DFT results

[DFT (r2SCAN)] 2H-gold: N(EF) including spin-orbit coupling = 0.31 per eV per atom
[DFT (r2SCAN)] Pd2ZrSn (Fm-3m): N(EF) including spin-orbit coupling = 0.41 per eV per atom